HSE06 hybrid DFT run on ZrAg3NaS4 in P-43m finished: ΔHf = -0.9 eV/atom
BLYP run on HfTaNbC3 in P-3m1 finished: ΔHf = -0.9 eV/atom
PET-MAD-S 1.6 (machine-learned potential) run on Al3AgTi in P3m1 finished: ΔHf = -0.1 eV/atom
DFT (PBEsol) run on AlCuW2 in Pmmm finished: ΔHf = 0.2 eV/atom
MS1 run on Sc2InAl2N5 in I4mm finished: ΔHf = -1.1 eV/atom
WC run on BaMgPF in P4/nmm (remark: doubtful: it includes the strain energy of another functional's geometry) finished: ΔHf = -2.1 eV/atom
HSE06 hybrid DFT run on RuZr5 in Cmmm finished: ΔHf = -0.2 eV/atom
TM run on YSr3O in Pm-3m finished: ΔHf = -0.8 eV/atom